Calculated properties

[r2SCAN meta-GGA] GaN in the P63mc structure containing 9.2×10²⁰ magnesium impurities per cubic centimeter on 2.08% of the gallium lattice positions, neutral dopants in a periodic supercell, undoped r2SCAN lattice parameters, without SOC (remark: not checked against measurements): Fermi level position below the VBM in a rigid-band model of the undoped host with the same number of holes = 0.133 eV, electronic density of states at EF from the undoped band structure, held rigid with the same number of valence band holes = 1.1e+22 per eV per cm³
[harmonic transition-state theory on RPBE//rev-vdW-DF2] elementary step CH2NCH* → CH2* + HCN* over (Ni,Si)-terminated NiSi(010) indexed with b < a < c: base-10 logarithm of the forward reaction rate constant in s⁻¹ at 200 °C = 2.0, base-10 logarithm of the forward reaction rate constant in s⁻¹ at 300 °C = 4.1, base-10 logarithm of the forward reaction rate constant in s⁻¹ at 400 °C = 5.6, log10 kb (s⁻¹ per site, unit coverages) at 300 °C = -0.8
[ωB97M-V//ωB97X-D3(BJ)] the gas-phase dissociative ionization e⁻ + BMe2(NHMe) → BMe(NHMe)⁺ + CH3 + 2 e⁻ (remark: not checked against measurements): thermodynamic threshold energy at 0 K = 10.19 eV
[HSE06-D3(BJ)//r2SCAN+rVV10 with a ωB97M-V cluster correction] otherwise H-terminated Si(001)-(2×1) with rebonded SB steps, reaction Si2H6(g) → SiH3* + SiH3* (dissociative adsorption) at the two atoms of the upper terrace's last dimer (bare Si and bare Si), slab model with a 4.73 nm² lateral cell (remark: r2SCAN+rVV10 missed its lab check on barriers): ΔE‡ (from the adsorbed state) = 0.68 eV, ETS relative to separated reactants = 0.22 eV, reverse activation energy = 2.90 eV, effective energy barrier (largest climb from any state to any later state on the path) = 0.68 eV
[ωB97M-V/SMD//B3LYP-D4] rupture of the Si–N linkage upon H2F3⁻ attack on SiF3–N(SiH3)2 (a molecular model of silicon nitride) in aqueous media, 3 added explicit waters, c(etchant) = 1 mol/L, along the associative path (remark: this method missed its lab check; no saddle was found, so a constrained structure stands in for it): G_rel of the 4th TS (Si–N bond-breaking step, 25 °C, separated reactants as reference) = -57.1 kJ/mol
[r2SCAN-D4//PBE0-D3(BJ)] gas-phase reaction InH2Br → InH2 + Br (remark: not checked against measurements): ΔH_diss(298 K) of the bond = 357.6 kJ/mol
[ωB97M-V//PBE0-D3(BJ)] gas-phase reaction Hf(N(CH3)2)3Cp → Hf(CH3NCH2)(N(CH3)2)Cp + HN(CH3)2 (remark: this method missed its lab check on main-group barriers; the saddle lies below the separated products): single-step activation enthalpy at 298 K = 141.0 kJ/mol
[r2SCAN + a Boltzmann size-effect model] hexagonal close-packed Zn, single-crystalline, (11-20) top surface, I ∥ [1-100], specularity parameter p = 0 at all surfaces: thin-film resistivity at 295 K and 5 nm thickness = 21.6 μΩ cm, thin-film resistivity at 295 K and 10 nm thickness = 14.2 μΩ cm, thin-film resistivity at 295 K and 20 nm thickness = 10.3 μΩ cm
[rev-vdW-DF2] Al(C2H5)Cl2 adsorbed on the Al-terminated Al3Ti(110) surface (remark: this method missed its lab check on binding energies): ΔG of adsorption at 200 °C and a pressure of 10 Pa, harmonic adsorbate model = -0.48 eV, ΔG of adsorption at 300 °C and a pressure of 10 Pa, harmonic adsorbate model = -0.21 eV, ΔG of adsorption at 400 °C and a pressure of 10 Pa, harmonic adsorbate model = 0.06 eV
[HISS + transition-state theory with a kT/h prefactor] Ga dangling bond backed by two As atoms and one O atom near the Al2O3 interface with the cation-terminated (001) face of In0.5Ga0.5As, 0.5 Å into the In0.5Ga0.5As from interface 1, the upper cation-terminated (001) face of In0.5Ga0.5As against Al2O3, total charge 0, reaction: Ga• + H2 → Ga-H + H (remark: one path at one site in one model; the released atom ends up bonded, not free; not checked against measurements): log10(kf/s⁻¹) with zero-point energy correction at 125 °C = 1.9, log10(kf/s⁻¹) with zero-point energy correction at 400 °C = 6.6
[harmonic transition-state theory on rev-vdW-DF2] F-transfer step from adsorbed CF3C(O)CC(CF3)O to the Cu(111) surface, CF3C(O)CC(CF3)O* → CF2C(O)CC(CF3)O* + F* (remark: this method missed its lab check on barriers): base-10 logarithm of the forward reaction rate constant in s⁻¹ at 200 °C = 3.6, base-10 logarithm of the forward reaction rate constant in s⁻¹ at 300 °C = 5.3, base-10 logarithm of the forward reaction rate constant in s⁻¹ at 400 °C = 6.5, log10 kb (s⁻¹ per site, unit coverages) at 300 °C = 9.4
[ωB97X-D3(BJ)] gaseous BaF2⁺, doublet, cation of: barium difluoride: harmonic normal-mode frequency no. 1 of 3 counted from the lowest = 216 cm^-1, harmonic normal-mode frequency no. 2 of 3 counted from the lowest = 346 cm^-1, harmonic normal-mode frequency no. 3 of 3 counted from the lowest = 477 cm^-1
[scalar-relativistic r2SCAN] pair of neutral Cl and Os atoms in vacuum, unrestricted formalism, lowest electronic state obtained: ⟨S**2⟩ at r = 1.3 Å = 0.76, ⟨S**2⟩ at r = 1.4 Å = 0.77, ⟨S**2⟩ at r = 1.5 Å = 3.78, ⟨S**2⟩ at r = 1.6 Å = 3.78, ⟨S**2⟩ at r = 1.8 Å = 3.78, ⟨S**2⟩ at r = 2 Å = 3.79
[r2SCAN+rVV10//rev-vdW-DF2] the reaction cyclo[C(CH3)(SiH3)CHCHCHCH]* → cyclo[C(CH3)(SiH2)CHCHCHCH]* + H* on Si-terminated PtSi(011) (axes b < a < c) (remark: the same calculation in rev-vdW-DF2 missed its lab check; the barrier may be too low, as DFT didn't follow the whole path): Ea from the adsorbed reactant = 0.34 eV, apparent activation energy relative to the gas-phase reactant = -1.85 eV
[LAK on r2SCAN geometries] amorphous mixed oxide of indium, gallium and zinc in the atomic proportions 1:3:6, Zn atom (bonded to 4 O at 1.98 to 2.08 Å), sample 3, generated by quenching, no defect introduced (remark: such values missed their lab check; a learned potential made the glass): C_Q (e²qQ/h) of ⁶⁷Zn = -18.5 MHz
[RPBE + a wind-force scattering model] Al (space group Fm-3m), jump of one solute Mn atom into a neighboring Al vacancy, 2.83 Å jump with fractional vector 0, 0.5, 0.5 (remark: the same calculation in r2SCAN missed its lab check; the functionals differ widely): wind effective valence times resistivity, K, with the current parallel to the atomic jump (negative sign for a wind force along the electron flow) = -302 μΩ cm
[r2SCAN + T-matrix and Boltzmann transport] 4H-CSi, Ba_Si center, 4H polytype, quasicubic silicon site, -2 charge state, defect density 1 × 10²⁰ cm⁻³, relaxation time approximation at 300 K without phonon-electron scattering (remark: this method missed its lab check on dopants that give free carriers; the defect's scattering is probably a little low): 50% accumulation frequency of the lattice thermal conductivity = 4.6 THz, phonon mean free path (MFP) at which cumulative κ reaches 50% of the total = 160 nm
[r2SCAN meta-GGA] Cu solute at the (11-23)[1-100] symmetrical tilt grain boundary in hcp Ru, substitutional at a Ru site 1.2 Å from the GB plane, one solute per 0.83 nm² (remark: this method missed its lab check): E_seg vs. substitutional solute in bulk Ru (E_seg < 0: segregation favored) = -0.54 eV
[r2SCAN meta-GGA] α-quartz O2Si, H_i center, charge -1, C1 symmetry, local vibrational mode: the 2nd highest of 3, a bend or wag of H across its bond to Si (remark: may lie within the host's longitudinal optical band): harm. freq. = 1290 cm^-1, harmonic frequency with ¹⁸O substituted for ¹⁶O at a nearby O site = 1280 cm^-1
[transition-state theory on PBE0-D3(BJ)] gas-phase reaction TiCl3(NHEt) → TiHCl3 + HN=CHMe (remark: not checked against measurements; the saddle lies below the separated products): log10 of the high-pressure-limit rate constant in s⁻¹ at 200 °C = -8.3, log10 of the high-pressure-limit rate constant in s⁻¹ at 300 °C = -4.6, log10 of the high-pressure-limit rate constant in s⁻¹ at 400 °C = -1.9
[HSE06-D3(BJ)//r2SCAN+rVV10] bare Si(001)-(2×1) surface, biaxial strain +3.0%, reaction Ga (adatom) + Si (top layer) → Ga (top layer) + Si (adatom) (incorporation of an adatom), slab model with a 2.51 nm² lateral cell (remark: not checked against measurements; a bare dimer is flat rather than buckled in some state; includes a rearrangement of the surface; on this stretched face a flat dimer may be lower): reaction energy for incorporation (negative = exothermic) = 0.03 eV
[r2SCAN meta-GGA] defect complex of an oxygen vacancy and an added hydrogen atom near the a-Al2O3/a-SiO2 heterointerface, at a depth of 1.2 Å in amorphous Al2O3 from interface 1 (remark: one site in one model; a nearby site is lower; a lower state of another sort isn't counted; includes a wider rearrangement of the stack; a lower structure may be missing; not checked against measurements): passivation reaction energy referenced to H2 molecules, with the Fermi level at mid-gap of amorphous Al2O3 (negative = exothermic) = -0.60 eV
[r2SCAN+rVV10//rev-vdW-DF2] H-transfer step from adsorbed MoO2(C2H5)Br to the Mo(110) surface, MoO2(C2H5)Br* → MoO2(C2H4)Br* + H* (remark: this method puts whole depositions too far uphill): reaction energy with each species adsorbed separately = -0.68 eV
[r2SCAN+rVV10] a-Al2O3 with 7.2 F/nm², reaction AlI* + F* + SiI4(g) → AlI2* + SiFI3(g) at a top Al atom (originally bonded to 2 O and 2 F), periodic surface cell, 1.11 nm² in area (remark: not checked against measurements; a state may be metastable; one patch of a glass that a learned potential made; the surface is metastable, as it has a lower form): reaction energy of the ligand's uptake = -0.03 eV